Relaxed structures from a DFT study of N on O's site next to Y on Ti's site in TiO2 (I41/amd)

They can include metastable forms, forms that only their symmetry keeps from distorting, and reference structures, such as a clean host or a free molecule. Many lattices were held, and may come from another functional. Learned potentials proposed many of the starting structures, and made any amorphous part.

A supercell with the defect (1 N, 107 O, 53 Ti and 1 Y atoms, charge +1, net moment 1 μB), relaxed in HSE06:
162
Lattice="-3.7775 7.5551 9.5809 -7.5551 3.7775 -9.5809 -13.2214 -1.8888 4.7904" pbc="T T T"
O -15.115 2.835 -6.417
O -11.371 2.835 -6.366
O -7.553 2.794 -6.161
Ti -13.261 2.841 -5.965
Ti -5.558 2.845 -5.884
Ti -9.556 2.864 -5.9
O -13.222 4.721 -5.569
O -9.465 4.727 -5.542
O -20.769 2.41 -4.245
O -17.029 2.817 -4.019
O -13.235 2.84 -4.004
O -5.618 2.837 -3.952
O -9.426 6.615 -4.017
O -9.496 2.856 -3.947
Ti -17.01 4.701 -3.601
Ti -13.231 4.729 -3.591
Ti -9.448 4.757 -3.549
O -15.123 4.727 -3.182
O -7.555 4.733 -3.163
O -11.343 4.754 -3.144
O -1.886 0.982 -1.669
O -13.355 8.584 -1.733
O -9.307 8.573 -1.732
O -13.223 0.947 -1.615
O -5.662 0.941 -1.603
O -16.965 0.961 -1.583
O -9.443 0.954 -1.604
O -20.771 4.728 -1.604
O -17.012 4.712 -1.633
O -13.238 4.71 -1.613
O -9.446 4.717 -1.595
O -5.664 4.729 -1.599
Ti -11.338 0.948 -1.211
Ti -3.785 0.942 -1.195
Ti -15.077 0.962 -1.187
Ti -7.549 0.954 -1.185
Ti -18.879 4.707 -1.186
Ti -15.114 4.733 -1.201
Ti -11.351 4.695 -1.178
Ti -7.556 4.727 -1.179
Y -11.333 8.575 -1.103
O -18.879 2.83 -0.755
O -15.106 2.845 -0.774
O -11.344 2.811 -0.762
O -7.55 2.836 -0.776
O -3.776 2.828 -0.781
O -18.882 6.607 -0.81
O -15.12 6.615 -0.782
O -7.552 6.616 -0.783
O -11.347 6.487 -0.642
N -11.332 10.881 -0.38
O -11.309 0.917 0.773
O -7.54 0.943 0.778
O -3.75 0.936 0.781
O -15.141 0.953 0.772
O -18.851 4.717 0.771
O -15.106 4.723 0.777
O -7.556 4.72 0.784
O -15.072 8.505 0.771
O -11.34 4.624 0.862
Ti -22.666 6.615 1.15
O -11.337 8.418 1.091
Ti -18.894 2.848 1.231
Ti -15.14 2.84 1.193
Ti -11.303 2.764 1.226
Ti -7.543 2.831 1.198
Ti -3.766 2.821 1.192
Ti -18.885 6.617 1.164
Ti -15.12 6.612 1.196
Ti -7.564 6.617 1.195
Ti -15.11 10.375 1.205
Ti -11.329 6.449 1.288
O -20.706 6.605 1.539
O -16.994 2.849 1.631
O -13.232 2.802 1.648
O -9.435 2.794 1.622
O -5.655 2.82 1.601
O -16.965 6.613 1.613
O -9.442 6.553 1.643
Ti -11.324 10.129 1.614
O -13.226 6.562 1.662
O -13.228 10.381 1.729
O -11.33 -0.914 3.111
O -18.86 6.618 3.15
O -15.112 2.847 3.191
O -11.332 2.817 3.193
O -7.547 2.814 3.17
O -3.763 2.833 3.158
O -15.113 6.63 3.194
O -7.553 6.627 3.17
Ti -13.226 -0.68 3.33
O -11.33 6.566 3.255
Ti -13.233 2.938 3.548
Ti -9.439 -0.956 3.583
Ti -16.997 2.836 3.611
Ti -9.435 2.816 3.599
Ti -5.668 2.828 3.576
Ti -1.89 2.825 3.589
Ti -20.725 6.613 3.557
Ti -16.989 6.616 3.588
Ti -9.434 6.605 3.617
Ti -5.678 6.601 3.565
Ti -13.236 6.658 3.596
O -9.426 0.923 4.002
O -17.001 4.724 4.014
O -13.237 4.745 4.035
O -9.415 4.703 4.003
O -5.692 4.716 3.953
O -20.755 8.504 4.019
O -17.013 8.502 4.02
O -13.251 8.511 4.042
O -9.407 8.492 4.04
O -13.225 1.018 4.098
O -5.698 6.615 5.535
O -16.973 2.827 5.577
O -9.512 2.802 5.563
O -5.68 2.83 5.551
O -20.803 6.614 5.56
O -17.007 6.615 5.573
O -9.472 6.602 5.581
O -13.228 6.651 5.603
O -13.227 2.916 5.654
Ti -5.656 4.714 5.934
Ti -13.214 1.2 6.031
Ti -17.003 4.728 5.978
Ti -9.435 4.7 5.962
Ti -13.207 4.849 6.041
Ti -20.771 8.488 5.996
Ti -17.008 8.493 5.979
Ti -13.227 8.54 6.023
Ti -9.469 8.473 5.996
O -3.778 4.736 6.222
O -7.62 4.682 6.336
O -15.072 0.879 6.386
O -11.368 0.875 6.385
O -18.895 4.724 6.384
O -11.353 4.744 6.405
O -15.122 4.752 6.401
O -18.896 8.503 6.404
O -15.12 8.506 6.41
O -11.335 8.526 6.412
O -7.571 8.47 6.398
O -22.656 8.476 6.514
O -17.01 4.716 7.958
O -9.463 4.731 7.951
O -13.226 4.758 7.976
Ti -15.135 4.71 8.349
Ti -11.329 4.721 8.373
Ti -7.596 4.725 8.352
O -15.083 2.827 8.74
O -18.897 6.618 8.773
O -15.104 6.609 8.765
O -11.329 6.619 8.793
O -7.568 6.62 8.817
O -15.097 4.722 10.327
O -11.285 4.728 10.341
Ti -18.964 6.595 10.711
Ti -15.028 6.582 10.711
Ti -11.297 6.604 10.751
O -17.003 6.663 11.08
O -13.195 6.582 11.167
O -9.43 6.61 11.199
